First-principles data

Ti3VN4 in I4/mmm by DFT-r2SCAN -> site magnetic moment (max.) 1.45 μB, Js 0.00 T, magnitude of the spin polarisation P at the Fermi energy 0.00 %, ferromagnetic stabilization energy relative to the lowest competing magnetic order -96 meV per magnetic atom
CrVN in P4/nmm by DFT-r2SCAN -> site magnetic moment (max.) 1.59 μB, Js 0.00 T, magnitude of the spin polarisation P at the Fermi energy 0.00 %, ferromagnetic stabilization energy relative to the lowest competing magnetic order -64 meV per magnetic atom
MgPtMoO6 in Pna21 by DFT-r2SCAN -> formation energy -1.72 eV/atom
In2CrTe6 in C2/m by r2SCAN+rVV10 -> cell volume per atom 32.9 Å^3/atom
SnMoO4 in C2 by DFT-r2SCAN -> net magnetization 0.00 Bohr magnetons per atom
α-arsenic telluride(100) surface in C2/m by r2SCAN+rVV10 -> surface energy γ 0.21 J m⁻²
Mn2AlGe2 in P4/nmm by DFT-r2SCAN -> calculated Eg 0.00 eV
TaNbIr8 in Amm2 by DFT-r2SCAN -> volumetric mass density 20.43 g cm⁻³, formation energy with respect to competing phases 28 meV/atom, cohesion energy 7.69 eV/atom, density of states at the Fermi energy 0.42 per eV per atom
Hf3PtC2 in C2/m, (100) surface by DFT-r2SCAN -> surface energy γ 1.71 J m⁻²
PdGeO4 in I41md, (100) surface by DFT-r2SCAN -> vacuum work function 7.72 eV
Y2Cu3As4 in R-3m by r2SCAN+rVV10 -> formation energy -0.62 eV/atom
TeS7 in P21/c, light: 450, lifetime: 1, gap: HSE06, bands: semilocal, shift: -0.15 by a photovoltaic cell's simulation (drift-diffusion from r2SCAN+rVV10 and HSE06, with an input set by hand) (remark: with an input set by hand) -> ηPV (450 nm laser illumination) 47.5 %, Voc under 450 nm laser irradiation 1.80 V, short-circuit current per unit incident power under 450 nm laser illumination 337 mA/W, fill factor under 450 nm laser illumination 78 %
NaBaTiTaO6 in F-43m by DFT-HSE06 -> calculated smallest valence-to-conduction band separation at the same k-point 3.37 eV, volumetric mass density 6.50 g cm⁻³, formation energy with respect to competing phases 24 meV/atom
W2Si2O7 in C2/m by DFT-HSE06 -> calculated smallest valence-to-conduction band separation at the same k-point 3.00 eV, volumetric mass density 7.05 g cm⁻³, formation energy with respect to competing phases 324 meV/atom
MnFe2GaN4 in I-4 by DFT-r2SCAN -> formation energy -0.27 eV/atom
Nb2MnAl5 in P4/nmm by DFT-r2SCAN -> site magnetic moment (max.) 3.65 μB, Js 0.00 T, magnitude of the spin polarisation P at the Fermi energy 0.00 %, ferromagnetic stabilization energy relative to the lowest competing magnetic order -76 meV per magnetic atom
ZnSi2Bi2 in P1 by r2SCAN+rVV10 -> formation energy 0.07 eV/atom
Fe4Ge3 in Cmcm by DFT-r2SCAN (remark: the magnetic order is undecided) -> site magnetic moment (max.) 2.67 μB, Js 0.00 T, magnitude of the spin polarisation P at the Fermi energy 0.00 %, ferromagnetic stabilization energy relative to the lowest competing magnetic order -17 meV per magnetic atom
TiVMoSe5 in P-1 by r2SCAN+rVV10 -> formation energy -1.01 eV/atom
La2Sm3Th3O12 in R3m by r2SCAN0 -> formation energy -3.78 eV/atom
perovskite lanthanum titanium trioxide in Pnma, u: 7.0, double counting: following, bands: pbesol, kelvin: 600 by PBEsol+DMFT at 600 K with U = 7 eV, paramagnetic -> DMFT gap in the paramagnetic phase 0.4 eV, largest long-lived local moment of the paramagnet along a single axis from dynamical mean-field theory 0.91 μB, largest DMFT instantaneous local moment m_inst along the spin quantisation axis 1.30 μB; vs lab value: LaTiO3 (orthorhombic perovskite, Pnma): band gap = 0.2 eV (Mott gap)
AlTi2N3 in I4/mmm by DFT-r2SCAN -> net magnetization 0.00 Bohr magnetons per atom
CrS in C2/c by DFT-r2SCAN -> calculated smallest valence-to-conduction band separation at the same k-point 0.24 eV
La2O2Se in P-3m1 by r2SCAN+rVV10 -> net magnetization 0.00 Bohr magnetons per atom
Hg3BeS4 in P1 by r2SCAN+rVV10 -> net magnetization 0.00 Bohr magnetons per atom
VCoB4 in P6/mmm by DFT-r2SCAN -> bulk modulus 287 GPa
MgHf3Mo in P213 by DFT-r2SCAN -> net magnetization 0.00 Bohr magnetons per atom
Ga2NbO5 in Cc by DFT-HSE06 -> net magnetization 0.00 Bohr magnetons per atom
Pt3B2 in R-3c by DFT-r2SCAN -> formation energy -0.25 eV/atom
GaSn2Sb in I-42d by r2SCAN+rVV10 -> net magnetization 0.00 Bohr magnetons per atom
Zr2TiMo4CrN3 in P4/mmm by DFT-r2SCAN (remark: the magnetic order is undecided) -> net magnetization 0.00 Bohr magnetons per atom
PrCoGa2 in Cmmm by DFT-r2SCAN -> cell volume per atom 19.4 Å^3/atom